Calculated properties

Crystal  Symmetry  Case  measured  Functional  Remark  Result
YbPtSi  Pnma, No. 62  -  -  r2SCAN  -  formation energy from the elements -1.16 eV per atom
La2Rh2In  P4/mbm  -  -  r2SCAN  -  ρ 8.50 g/cm3; signed distance to the hull of all other phases (positive above) 37 meV/atom; E_coh 5.01 eV per atom; N(E_F) 0.56 per eV per atom
ilmenite-type CaSnO3  -  -  CaSnO3 (perovskite type, Pnma): density 5.572 g/cm³ (X-ray cell volume)  r2SCAN+rVV10  -  ρ 5.18 g/cm3; signed distance to the hull of all other phases (positive above) 24 meV/atom; E_coh 5.40 eV per atom
FeAl2Te4  I-4, No. 82  -  -  r2SCAN  -  ρ 4.70 g/cm3; signed distance to the hull of all other phases (positive above) 39 meV/atom; E_coh 3.39 eV per atom
0.95 µm of AlGa3As4, doped to 1e15 cm⁻³  -  -  -  VASP (mBJ)  an upper limit  log₁₀ of the tunnelling current density J_t at the breakdown voltage -20 A/cm²
ThMnGe3  I4mm, No. 107  -  -  r2SCAN  -  formation energy from the elements -0.39 eV per atom
TiN: the TiN(001) surface with 2 Cl and 1 H added, and 1 Ti removed, structure f5feeb  -  -  -  Ours   (PBEsol)  -  relative energy (starting structure = 0) -2.38 eV
beryllium-doped GaP with a dopant concentration of 10^18.1 cm⁻³, annealed at 350 °C after growth at 900 °C, an anion share of 0.8 and a hydrogen partial pressure of 10^−3.5 bar  -  -  -  HSE (33% exact exchange) defect and phase energies in mass action  -  chemical-potential supersaturation -0.158 eV
Sr6Ni4Ga2O17  Cc, No. 9  spin-unpolarized  -  r2SCAN+U  -  volume 12.1 Å³ per atom
GdB2C2  P4/mbm, No. 127  -  -  r2SCAN  -  formation energy from the elements -0.51 eV per atom
SiP2O7  P63/m  -  -  r2SCAN  -  r2SCAN electronic dielectric constant 2.51
Si–Si dimer with HO on the left atom and H on the right  -  -  -  PBE  -  combined strain and steric hindrance energy 0.03 eV per dimer; ionization potential 4.42 eV